{"formula": "rhombohedral SrNiPdZn", "sg": "R3m", "xc": "r2SCAN meta-GGA", "electric field gradient Vzz at Sr [×10²¹ V/m²]": -8.74, "η of the EFG at Sr": 0.00, "absolute value of eQV_zz/h at the strontium nucleus [MHz]": 64.5, "frequency of the uppermost Sr NQR line [MHz]": 10.7, "electric field gradient Vzz at Ni [×10²¹ V/m²]": 3.10, "η of the EFG at Ni": 0.00}
{"formula": "rhombohedral Rb4NaNp3S8", "sg": "R-3m", "xc": "r²SCAN+rVV10", "average atomic basin volume of rubidium from Bader analysis [Å3]": 27.7, "average atomic basin volume of sodium from Bader analysis [Å3]": 9.2, "average atomic basin volume of neptunium from Bader analysis [Å3]": 20.1, "average atomic basin volume of sulfur from Bader analysis [Å3]": 33.1}
{"formula": "Sr2SnSe5", "sg": "P21212", "xc": "r²SCAN+rVV10", "nearest-neighbour spacing d(Se–Se) [Å]": 2.41, "Sn–Se nearest-neighbor distance [Å]": 2.53, "Sr–Se nearest-neighbor distance [Å]": 3.11}
{"formula": "Ca3PdAg2", "sg": "P4/mmm", "xc": "r2SCAN meta-GGA", "average atomic basin volume of calcium from Bader analysis [Å3]": 14.6, "average atomic basin volume of palladium from Bader analysis [Å3]": 32.0, "average atomic basin volume of silver from Bader analysis [Å3]": 33.6}